{"formula": "Mg7NaK6H8F13", "sg": "Cm", "xc": "r2SCAN meta-GGA", "magnetic moment [μB per atom]": 0.00}
{"formula": "Li2YZr2N4", "sg": "R-3m", "case": "spin-orbit: if heavy", "xc": "r2SCAN meta-GGA", "r2SCAN square-wire resistivity ρ (w = 8 nm, T = 300 K, any SOC correction included) [μΩ-cm]": 38.6}